Compound  Symmetry  Functional  Remark  Result
Y2PdGe  Amm2  hybrid DFT (HSE06)  without LO-TO splitting  highest zone-center phonon frequency 193 cm⁻¹
SnGe3S2Se2  R3m  hybrid DFT (HSE06)  -  formation energy -0.2 eV per atom
Ga4NP3  Amm2  PET-MAD-S 1.6 (machine-learned potential)  -  volume 18 Å³ per atom
In3B2P2As3  R3m  DFT (r2SCAN)  -  formation energy 0.1 eV per atom